Calculations on Ca6Sr2P (Fm-3m) with DFT-r2SCAN yield a magnetic moment on the strontium atom of 0.07 μB and a magnetic moment on the phosphorus atom of 0.04 μB.
Calculations on V2CuSe4 (Fd-3m) with DFT-r2SCAN yield a magnetic moment on the copper atom of -0.16 μB, a magnetic moment on the vanadium atom of 1.73 μB and a magnetic moment on the selenium atom of -0.13 μB.
With r2SCAN+rVV10, we obtain for Np2LaNa3Te6 (C2/m) a magnetic moment on the neptunium atom of 3.85 μB.
Calculations on Mn3Ag4Te8 (R-3m) with r2SCAN+rVV10 yield a magnetic moment on the manganese atom of 3.95 μB.